Simulation summary

## Be3TeSe2 (Imm2), (010) surface
r2SCAN+rVV10 results
surface energy per unit area: 0.63 J m⁻²

## Nb₉OTa (P4/mmm), (001) surface
r²SCAN results
surface energy per unit area: 1.30 J m⁻²

## lead iron tantalate (I4mm), (001) surface
r²SCAN results
remark: may be polar
surface energy per unit area: 0.99 J m⁻²

## In2Ge2O7 (Fd-3m), (110) surface
r²SCAN results
surface energy per unit area: 2.11 J m⁻²

## PtCu3 (Pm-3m), (100) surface
r²SCAN results
surface energy per unit area: 1.91 J m⁻²

## L12 AlCu₃, (221) surface
r²SCAN results
surface energy per unit area: 1.67 J m⁻²

## HfNiGe (F-43m), (111) surface, no spin
r²SCAN results
surface energy per unit area: 2.15 J m⁻²

## Nb₆O₁₄TiV₄ (C2/c), (001) surface
r2SCAN+U results
surface energy per unit area: 1.58 J m⁻²

## Bi₄Pb₇Se₁₃ (C2/m), (103̄) surface
r2SCAN+rVV10 results
surface energy per unit area: 0.49 J m⁻²

## NaInSb4 (F222), (110) surface
r2SCAN+rVV10 results
remark: perhaps lowered by a distortion
surface energy per unit area: 0.49 J m⁻²

## ReSiTi₂ (Ama2), (111) surface
PBEsol results
surface energy per unit area: 2.40 J m⁻²

## ordered ReSe₀.₅S₁.₅ (Imm2), (103) surface
r2SCAN+rVV10 results
remark: may be polar
surface energy per unit area: 1.23 J m⁻²

## ordered Ga₁.₅Al₁.₅O₄ (Cm), (010) surface
r²SCAN results
surface energy per unit area: 1.63 J m⁻²

## Cs₂LiO₄Ta (Fddd), (011) surface
r²SCAN results
surface energy per unit area: 0.18 J m⁻²

## N₃Sc₂Ti (P3̄m1), (011̄2) surface
r²SCAN results
surface energy per unit area: 1.39 J m⁻²

## ordered Zr₀.₂₅Ti₀.₇₅ (P6/mmm), (213̄0) surface
r²SCAN results
surface energy per unit area: 2.09 J m⁻²

## Mg2Cd8Sb3As17 (C2), (110) surface
r2SCAN+rVV10 results
surface energy per unit area: 0.66 J m⁻²

## K2Na2Sn2Sb2IBr (R3m), (0001) surface
r2SCAN+rVV10 results
remark: may be polar
surface energy per unit area: 0.69 J m⁻²

## α-germanium nitride, (112̄0) surface
r²SCAN results
remark: may be polar
surface energy per unit area: 2.07 J m⁻²

## ordered SrIn₁.₅Ga₀.₅As₂ (P3m1), (011̄1) surface
r²SCAN results
remark: may be polar
surface energy per unit area: 0.73 J m⁻²

## BiGeTe3 (P-31m), (0001) surface
r2SCAN+rVV10 results
surface energy per unit area: 0.14 J m⁻²

## Po₂Te₃ (P3₁21), (011̄1) surface
PBEsol results
surface energy per unit area: 0.26 J m⁻²

## B₆Re₂Ru (Cmcm), (010) surface
r²SCAN results
surface energy per unit area: 3.12 J m⁻²

## ordered K₀.₂₅Na₂.₇₅AlF₆ (R3), (101̄1) surface
r²SCAN results
surface energy per unit area: 0.58 J m⁻²